beta-Si3N4, point defect N_Si, charge -1, C1 symmetry, local vibrational mode: the 2nd highest of 2 found about its light atoms, mostly of atoms other than the defect's N, in a phonon gap by r2SCAN (remark: its lab check passed, but had no case like this; the defect has a further local mode, which wasn't calculated) -> isotope shift of the harmonic wavenumber (¹⁵N in place of ¹⁴N at the defect's N) -1.6 cm-1, isotope shift of the harmonic wavenumber (¹⁵N in place of ¹⁴N at an N 1.37 Å from the defect's N) -12.2 cm-1
4H-SiC (P63mc), B on Si's site next to interstitial C, 4H polytype, charge +1, Cs symmetry, local vibrational mode: the 3rd highest of 5 by r2SCAN -> isotope shift of the harmonic wavenumber (¹⁰B in place of ¹¹B at the defect's B) 26.5 cm-1
Si-I, (Au_Si + H_i) complex, charge -2, C3v symmetry, local vibrational mode: the only one, mainly a stretch of Au-H by r2SCAN -> isotope shift of the harmonic wavenumber (D in place of the defect's H) -564.6 cm-1, harmonic H/D wavenumber ratio (D in place of the defect's H) 1.411
monoclinic HfO2 (No. 14), (Al_Hf + Si_Hf) complex, charge -1, C1 symmetry, local vibrational mode: the 3rd highest of 3 by r2SCAN (remark: its lab check passed, but had no case like this; may lie within the host's longitudinal optical band) -> isotope shift of the harmonic wavenumber (³⁰Si in place of ²⁸Si at the defect's Si) -7.8 cm-1
wurtzite GaN (P63mc), Al on Ga's site next to interstitial N, charge -1, C1 symmetry, local vibrational mode: the 7th highest of 8, in a phonon gap by r2SCAN (remark: its lab check passed, but had no case like this) -> isotope shift of the harmonic wavenumber (¹⁵N in place of ¹⁴N at the defect's N) -0.6 cm-1
α-Al2O3, (C_O + Cu_i) complex, charge -1, C1 symmetry, local vibrational mode: the 2nd highest of 2 by r2SCAN (remark: its lab check passed, but had no case like this) -> isotope shift of the harmonic wavenumber (¹³C in place of ¹²C at the defect's C) -27.4 cm-1
β-Ga2O3 (No. 12), (C_O + C_O) complex, charge +2, at a 3-fold site of O, C1 symmetry, local vibrational mode: the only one, mainly a stretch of C-C by r2SCAN (remark: its lab check passed, but had no case like this) -> isotope shift of the harmonic wavenumber (¹³C in place of ¹²C at both of the defect's C) -75.6 cm-1
α-quartz SiO2 (No. 154), (C_Si + Ge_Si) complex, charge +1, C1 symmetry, local vibrational mode: the highest of 2 by r2SCAN (remark: its lab check passed, but had no case like this) -> isotope shift of the harmonic wavenumber (¹³C in place of ¹²C at the defect's C) -39.6 cm-1, isotope shift of the harmonic wavenumber (¹⁸O in place of ¹⁶O at an O 1.28 Å from the defect's C) -15.5 cm-1